First-principles data

Fe5Si3 (space group P63/mcm), Rh substituting for Si, 1 in 12
functional: DFT (r2SCAN)
remark: doubtful: the cells may differ in a second way, such as a distortion that only some of them made, so their differences needn't come from the stated change
lattice parameter along the a axis: 6.771 angstrom
c-axis lattice parameter: 4.662 angstrom
avg. dopant–NN distance (11 neighbors): 2.545 angstrom
relative change in volume per atom: 2.566 %